First-principles data

According to PBEsol on HSE06 geometries, a nearest-neighbor $\mathrm{N_{O}}$–$\mathrm{Al_{Ge}}$ pair in quartz-type GeO$_{2}$ (charge 0, spin 1, about C1 symmetry, nucleus: O with 2 Ge at 1.75 Å, 3.18 Å from the atom with the most spin) has a ¹⁷O isotropic hyperfine coupling constant of -2.75 MHz, an anisotropic part b of the ¹⁷O hyperfine interaction (A∥ = a$_{iso}$ + 2b) of -1.23 MHz, an e²qQ/h for ¹⁷O of -7.12 MHz and a Voronoi spin population of the atom of 0.014 electrons. According to PBEsol on HSE06 geometries, $\mathrm{Pt_{Zr}}$ in m-ZrO$_{2}$ (charge +2, spin 1, about C1 symmetry, nucleus: O with 1 Pt at 1.95 Å and 3 Zr at 2.27 to 2.65 Å, 3.02 Å from the atom with the most spin) (remark: a lower, rearranged state exists) has a ¹⁷O isotropic hyperfine coupling constant of -5.02 MHz, an anisotropic part b of the ¹⁷O hyperfine interaction (A∥ = a$_{iso}$ + 2b) of -14.6 MHz, an e²qQ/h for ¹⁷O of 5.38 MHz and a Voronoi spin population of the atom of 0.219 electrons. According to r2SCAN on HSE06 geometries, a nearest-neighbor $\mathrm{Ga_{Al}}$–$\mathrm{C_{O}}$ pair in α-Al$_{2}$O$_{3}$ in R$\bar{3}$c (charge +3, spin 1/2, about C1 symmetry, nucleus: O with 1 C at 1.40 Å and 3 Al at 1.90 to 2.21 Å, 1.4 Å from the atom with the most spin) (remark: in a test radical the isotropic part was over 25% off the all-electron value) has a ¹⁷O isotropic hyperfine coupling constant of -17.2 MHz and an anisotropic part b of the ¹⁷O hyperfine interaction (A∥ = a$_{iso}$ + 2b) of -14.7 MHz. According to HSE06, W on Hf's site next to interstitial H in HfZrO4 in Pc (polar orthorhombic phase, Hf and Zr in alternate (001) planes, charge -1, spin 1, about C1 symmetry, nucleus: O with 1 Hf at 2.03 Å and 2 Zr at 2.03 to 2.13 Å, 2.93 Å from the atom with the most spin) has a ¹⁷O isotropic hyperfine coupling constant of -5.98 MHz, an anisotropic part b of the ¹⁷O hyperfine interaction (A∥ = a$_{iso}$ + 2b) of -0.77 MHz, an e²qQ/h for ¹⁷O of 0.84 MHz, a quadrupolar asymmetry parameter η$_{Q}$ of 0.89, a Voronoi spin population of the atom of 0.016 electrons and a spin-up minus spin-down s occupation in the atom's PAW sphere of 0.001 electrons. At the PBEsol on HSE06 geometries level, Y on Hf's site next to interstitial Cu in monoclinic HfO2 in P21/c (charge +1, spin 1/2, about C1 symmetry, nucleus: O with 1 Cu at 1.91 Å, 2 Hf at 2.10 to 2.18 Å and 1 Y at 2.26 Å, 1.91 Å from the atom with the most spin) shows a ¹⁷O isotropic hyperfine coupling constant of -33.4 MHz, an anisotropic part b of the ¹⁷O hyperfine interaction (A∥ = a$_{iso}$ + 2b) of -18.6 MHz, an e²qQ/h for ¹⁷O of -4.19 MHz and a Voronoi spin population of the atom of 0.113 electrons. At the PBEsol on HSE06 geometries level, Rh on Ti's site in rutile TiO2 in P42/mnm (charge +2, spin 3/2, about C2 symmetry, nucleus: O with 1 Rh at 1.95 Å and 2 Ti at 1.96 to 1.99 Å, 1.95 Å from the atom with the most spin, mean of 2 alike) (remark: the ground state is unsure) shows a ¹⁷O isotropic hyperfine coupling constant of -1.16 MHz, an anisotropic part b of the ¹⁷O hyperfine interaction (A∥ = a$_{iso}$ + 2b) of 3.78 MHz, an e²qQ/h for ¹⁷O of -3.44 MHz and a Voronoi spin population of the atom of 0.137 electrons. At the PBEsol on HSE06 geometries level, $\mathrm{Ag_{Si}}$ in alpha-quartz SiO$_{2}$ in P3$_{2}$21 (charge +1, spin 1, about C1 symmetry, nucleus: O with 1 Si at 1.70 Å and 1 Ag at 2.23 Å, with the most spin) (remark: a lower, rearranged state exists; may be spin-contaminated) shows a ¹⁷O isotropic hyperfine coupling constant of -6.59 MHz, an anisotropic part b of the ¹⁷O hyperfine interaction (A∥ = a$_{iso}$ + 2b) of -23.4 MHz, an e²qQ/h for ¹⁷O of -0.25 MHz and a Voronoi spin population of the atom of 0.601 electrons. At the PBEsol on HSE06 geometries level, a nearest-neighbor $\mathrm{O_{i}}$–$\mathrm{Si_{La}}$ pair in hexagonal La$_{2}$O$_{3}$ (charge +2, spin 1/2, about Cs symmetry, nucleus: O with 4 La at 2.34 to 2.41 Å and 1 O at 2.58 Å, 2.58 Å from the atom with the most spin) shows a ¹⁷O isotropic hyperfine coupling constant of -4.96 MHz, an anisotropic part b of the ¹⁷O hyperfine interaction (A∥ = a$_{iso}$ + 2b) of -8.71 MHz, an e²qQ/h for ¹⁷O of 0.43 MHz and a Voronoi spin population of the atom of 0.056 electrons. At the PBEsol on HSE06 geometries level, a nearest-neighbor $\mathrm{La_{Hf}}$–$\mathrm{Al_{Si}}$ pair in HfSiO$_{4}$ in I4$_{1}$/amd (charge -1, spin 1/2, about C1 symmetry, nucleus: O with 1 Al at 1.75 Å and 2 Hf at 2.05 to 2.80 Å, with the most spin) shows a ¹⁷O isotropic hyperfine coupling constant of -22.2 MHz, an anisotropic part b of the ¹⁷O hyperfine interaction (A∥ = a$_{iso}$ + 2b) of -83.1 MHz, an e²qQ/h for ¹⁷O of -9.46 MHz and a Voronoi spin population of the atom of 0.538 electrons. According to PBEsol on HSE06 geometries, a nearest-neighbor $\mathrm{W_{In}}$–$\mathrm{Mg_{Zn}}$ pair in ZnGaInO$_{4}$ in P2/m (Ga and Zn ordered in rows, charge +1, spin 1, on the In site with 6 O at a mean 2.19 Å, about C1 symmetry, nucleus: O with 1 W at 2.02 Å, 1 Mg at 2.05 Å and 2 In at 2.20 to 2.26 Å, 2.02 Å from the atom with the most spin) (remark: sensitive to the k-mesh) has a ¹⁷O isotropic hyperfine coupling constant of -6.08 MHz, an anisotropic part b of the ¹⁷O hyperfine interaction (A∥ = a$_{iso}$ + 2b) of -2.20 MHz, an e²qQ/h for ¹⁷O of 1.67 MHz and a Voronoi spin population of the atom of 0.046 electrons.